First-principles data

diffusion of the pair of substitutional P and a vacancy on Al sites along the Σ11 (113)[1-10] symmetric tilt grain boundary in L12 Al3Sc was studied in r2SCAN (remark: not checked against measurements), where its segregation energy of the defect from the Al3Sc lattice interior (negative = trapped at the boundary) equals -0.65 eV.